DFT results

According to r2SCAN, the (021) surface of La3Sn4 (Cmcm) has a surface energy of 0.76 J/m2. At the r²SCAN+rVV10 level, the (01-11) surface of Sc3Cu2Ga (P-3m1) shows a surface energy of 1.64 J/m2. At the r2SCAN level, the (041) surface of Fe2Rh5Si (Pbam) shows a surface energy of 2.21 J/m2. According to r2SCAN, the (01-18) surface of HgGaSbTe (R3m) has a surface energy of 0.33 J/m2. According to r²SCAN+rVV10, the (021) surface of Rb3NbTe2Se2 (Pnma) has a surface energy of 0.29 J/m2. At the r2SCAN level, the (0001) surface of Hf2Ni3Si (P63/mmc) (spin polarization neglected) shows a surface energy of 2.21 J/m2. According to r²SCAN+rVV10, the (0001) surface of RbNdS2 (R-3m) has a surface energy of 0.60 J/m2. At the r²SCAN+rVV10 level, the (103) surface of Li3La4Bi8 (P-4m2) shows a surface energy of 0.77 J/m2. According to r²SCAN+rVV10, the (100) surface of TlGaTe2 (I4/mcm) has a surface energy of 0.32 J/m2. At the r²SCAN+rVV10 level, the (11-20) surface of CeAgZnAs2 (P3m1) shows a surface energy of 0.95 J/m2. According to r²SCAN+rVV10, the (02-21) surface of Ra4CoO6 (R-3c) (spin polarization neglected) has a surface energy of 0.77 J/m2. According to r2SCAN, the (100) surface of CaPdIn5 (P4/mmm) has a surface energy of 0.71 J/m2. At the r²SCAN+rVV10 level, the (20-1) surface of AsTe16Se7O56 (Cm) shows a surface energy of 0.38 J/m2. At the r2SCAN level, the (3-2-12) surface of Nb3Mo3SnSi (R3) shows a surface energy of 2.46 J/m2. At the RPBE level, the (112) surface of BaRu4Sn6 (I-42m) shows a surface energy of 0.89 J/m2. According to r2SCAN, the (113) surface of MgNi2Si2 (Cmcm) (spin polarization neglected) has a surface energy of 1.18 J/m2.